First-principles data

amorphous InGaZnO4 of low density (5.53 g/cm³), In atom (neighbours O at 2.11, 2.12, 2.17, 2.21 and 2.31 Å; H at 1.91 Å; nearest metal Ga at 3.27 Å; 1.92 Å from the defect) at interstitial H (charge -1; as H on metal; nearest metals In at 1.9 Å, In at 2.0 Å, Zn at 2.2 Å, Ga at 3.2 Å and Zn at 3.3 Å) / HSE06 on r2SCAN geometries (remark: such values missed their lab check, which had only other elements; a learned potential made the glass; usually not the lowest form at this charge) / ¹¹⁵In nuclear quadrupole coupling constant (C_Q): 191 MHz / EFG asymmetry parameter η: 0.63
amorphous mixed oxide of indium, gallium and zinc in the atomic proportions 5:1:6, In atom (bonded to 5 O; 3.79 Å from the defect) at interstitial H (charge +1; as a hydroxyl; nearest metals Zn at 2.6 Å, Ga at 2.7 Å, Zn at 2.8 Å, Zn at 2.8 Å and In at 2.9 Å) / DFT (r2SCAN) (remark: such values missed their lab check, which had only other elements; a learned potential made the glass) / ¹¹⁵In nuclear quadrupole coupling constant (C_Q): 111 MHz / EFG asymmetry parameter η: 0.86
amorphous mixed oxide of indium, gallium and zinc in the atomic proportions 3:2:1, In atom (bonded to 5 O at 2.09 to 2.26 Å), quenched structure 2, no defects / HSE06 on r2SCAN geometries (remark: such values missed their lab check, which had only other elements; a learned potential made the glass) / ¹¹⁵In nuclear quadrupole coupling constant (C_Q): -187 MHz
amorphous In-Ga-Zn oxide (In:Ga:Zn = 2:2:1), In atom (bonded to 6 O at 2.08 to 2.32 Å), defect-free, quenched sample 4 / HSE06 on r2SCAN geometries (remark: such values missed their lab check, which had only other elements; a learned potential made the glass) / ¹¹⁵In nuclear quadrupole coupling constant (C_Q): -195 MHz
non-crystalline In2O3, In atom (neighbours O at 2.09, 2.15, 2.21, 2.30 and 2.49 Å; H at 1.75 Å; nearest metal In at 3.12 Å; 1.75 Å from the defect) at interstitial H (charge -1; as H on metal; nearest metals In at 1.8 Å, In at 2.3 Å, In at 2.5 Å, In at 2.5 Å and In at 3.2 Å) / LAK on r2SCAN geometries (remark: such values missed their lab check, which had only other elements; a learned potential made the glass; usually not the lowest form at this charge) / ¹¹⁵In nuclear quadrupole coupling constant (C_Q): -342 MHz / EFG asymmetry parameter η: 0.32
non-crystalline In-Ga oxide of metal composition In:Ga = 3:1, In atom (bonded to 6 O; 2.88 Å from the defect) at interstitial H (charge +1; as a hydroxyl; nearest metals In at 2.4 Å, Ga at 2.7 Å, In at 2.7 Å, In at 2.8 Å and In at 2.9 Å) / DFT (r2SCAN) (remark: such values missed their lab check, which had only other elements; a learned potential made the glass) / ¹¹⁵In nuclear quadrupole coupling constant (C_Q): -350 MHz / EFG asymmetry parameter η: 0.67
amorphous mixed oxide of indium, gallium and zinc in the atomic proportions 4:2:3, In atom (bonded to 5 O; 2.63 Å from the defect) at interstitial H (charge +1; as a hydroxyl; nearest metals In at 2.6 Å, In at 2.6 Å, In at 2.7 Å, Ga at 2.8 Å and In at 3.0 Å) / LAK on r2SCAN geometries (remark: such values missed their lab check, which had only other elements; a learned potential made the glass; the sign means little, as η is near 1) / ¹¹⁵In nuclear quadrupole coupling constant (C_Q): 230 MHz
amorphous mixed oxide of indium, gallium and zinc in the atomic proportions 2:1:1, In atom (bonded to 6 O at 2.06 to 2.25 Å), quenched structure 6, no defects / HSE06 on r2SCAN geometries (remark: such values missed their lab check, which had only other elements; a learned potential made the glass) / ¹¹⁵In nuclear quadrupole coupling constant (C_Q): -272 MHz
amorphous mixed oxide of indium, gallium and zinc in the atomic proportions 4:1:1, In atom (bonded to 5 O; 2.57 Å from the defect) at an O vacancy (charge +2; the missing O was bonded to 4 In; nearest metals In at 2.3 Å, In at 2.3 Å, In at 2.5 Å, In at 2.6 Å and Ga at 3.7 Å) / HSE06 on r2SCAN geometries (remark: such values missed their lab check, which had only other elements; a learned potential made the glass) / ¹¹⁵In nuclear quadrupole coupling constant (C_Q): 286 MHz
amorphous mixed oxide of indium, gallium and zinc in the atomic proportions 10:1:1, In atom (bonded to 5 O; to 4 O without the defect; 3.19 Å from the defect) at an O vacancy (charge 0; the missing O was bonded to 3 In; nearest metals In at 1.4 Å, In at 2.1 Å, In at 2.2 Å, In at 3.2 Å and In at 3.6 Å) / DFT (r2SCAN) (remark: such values missed their lab check, which had only other elements; a learned potential made the glass) / ¹¹⁵In nuclear quadrupole coupling constant (C_Q): 284 MHz / EFG asymmetry parameter η: 0.52
non-crystalline In-Zn oxide of metal composition In:Zn = 1:1, In atom (bonded to 6 O; 3.12 Å from the defect) at interstitial H (charge -1; as H on metal; nearest metals Zn at 1.7 Å, Zn at 1.8 Å, In at 2.8 Å, Zn at 2.9 Å and Zn at 3.1 Å) / LAK on r2SCAN geometries (remark: such values missed their lab check, which had only other elements; a learned potential made the glass; usually not the lowest form at this charge) / ¹¹⁵In nuclear quadrupole coupling constant (C_Q): 226 MHz
amorphous mixed oxide of indium, gallium and zinc in the atomic proportions 1:3:2, In atom (bonded to 5 O; 2.77 Å from the defect) at interstitial H (charge -1; as a hydroxyl; nearest metals Zn at 2.4 Å, In at 2.7 Å, Ga at 2.7 Å, Zn at 2.7 Å and In at 2.8 Å) / HSE06 on r2SCAN geometries (remark: such values missed their lab check, which had only other elements; a learned potential made the glass; metals trap two of the electrons, and in HSE06 such forms are almost never as stable as charge +1; includes a lasting rearrangement of the glass) / ¹¹⁵In nuclear quadrupole coupling constant (C_Q): 305 MHz